formula  system  functional  remark  vertical level above valence band of 4H-SiC (charge +1 to 0) [eV]  relaxation energy after the vertical transition (charge +1 to 0) [eV]  vertical level above valence band of 4H-SiC (charge 0 to +1) [eV]  relaxation energy after the vertical transition (charge 0 to +1) [eV]  mass-weighted displacement ΔQ between the charge states (+1/0) [amu^½ Å]
V_Si near the SiO2/4H-SiC(1-100) interface  in 4H-SiC, 3.8 Å from interface 2, site coordinated by 4 C  HSE  one site in one model; the defect moves or rebonds away from this site; this method missed its lab check  2.39  0.49  1.39  0.50  1.6